DFT results

At the PBE level, Mg₂SbBr in R3̄m (remark: without LO-TO splitting) shows a highest phonon wavenumber at q = 0 (without LO–TO splitting) of 237 1/cm.
According to r2SCAN, MgCdZnO3 in P3m1 (+0.5% biaxial strain in the (0001) plane) (remark: without LO-TO splitting) has a highest phonon wavenumber at q = 0 (without LO–TO splitting) of 628 1/cm.
According to PBEsol, CdSiN2 in R3m (-1% biaxial strain in the (0001) plane) (remark: without LO-TO splitting) has a highest phonon wavenumber at q = 0 (without LO–TO splitting) of 1073 1/cm.
According to r2SCAN, ordered In₀.₅Al₀.₅N in R3m (with the lattice vectors of InGaN₂) (remark: without LO-TO splitting) has a highest phonon wavenumber at q = 0 (without LO–TO splitting) of 695 1/cm.